Calculated properties

1. niobium(IV) carbide (No. 194), neutral vacant C site (Vac(C)) (site 1 of 2), 48-atom supercell, Nb-rich conditions: r²SCAN formation enthalpy -0.6 eV
2. tetragonal perovskite barium titanium oxide, Hf substitutional on Ti (Hf(Ti)), 1-in-8 replacement: GGA-PBEsol computed largest E_g near the Fermi energy 1.949 eV, computed electronic gap between occupied and empty levels 1.949 eV; vs experiment: BaTiO3 (P4mm): band gap 3.2 eV (undoped)
3. La₂Pt₆Zn (No. 164): r²SCAN cell parameter a 5.674 Å, lattice parameter c 6.144 Å, density ρ 14.68 g/cm3, mean nearest-neighbour distance 2.658 Å, shortest interatomic distance 2.562 Å
4. Ag₂PdO₂(010) surface (No. 71), 9.0 Å thick: r²SCAN γ_surf 0.9 J/m²
5. Co₅PdNi₆ (No. 65), neutral vacant Co site (Vac(Co)) (site 1 of 3), 36-atom supercell, referenced to the pure elements: GGA-PBEsol formation enthalpy 1.9 eV
6. CsMgTlCl6 (P312), Se substituting for Cl, 1 in 18: GGA-PBEsol substitution energy 2.6 eV
7. Ti₂TaGe (No. 123): r²SCAN atomic volume 16 A^3/atom
8. Heusler MnCo2Si (Fm-3m), Ge substituting for Mn, 1 in 8: GGA-PBEsol substitution energy 0.6 eV
9. Mo₂Zn, thin film exposing the (10-10) face, slab thickness ca. 12 Å, Miller indices {211} in the underlying cubic lattice, Al substitution at the outermost Mo positions: r²SCAN WF 4.6 eV
10. InAt₃ (No. 12): PET-MAD-S 1.6+D3(BJ) (machine-learned potential) atomic volume 40 A^3/atom
11. elemental chromium (No. 229), substitutional Pb (Pb(Cr)), 1-in-32 replacement: r2SCAN+rVV10 mean density of states in a window of roughly ±0.4 eV centred on E_F 0.664 states/eV per atom
12. PdAg2 (I4/mmm), (001) surface, 11.8 Å film: WC WF 4.3 eV
13. HfZrTi₂As₂ (No. 107), neutral vacant Hf site (Vac(Hf)), 30 atoms per supercell: SOGGA11 mean density of states in a window of roughly ±0.4 eV centred on E_F 0.705 states/eV per atom
14. SrPt₃ (No. 12): HISS mean density of states in a window of roughly ±0.4 eV centred on E_F 0.415 states/eV per atom
15. TaPd9Sb2 (P4/mmm), neutral Ta-on-Sb antisite, 24-atom cell, from the pure elements: PET-OMAD-S (machine-learned potential) formation enthalpy 0.1 eV
16. silver orthothiophosphate (No. 31), Cr substitutional on Ag (Cr(Ag)) (site 1 of 2), 1-in-12 replacement: SCAN+rVV10 (remark: doubtful: it includes the strain energy of another functional's geometry) substitution energy 0.0 eV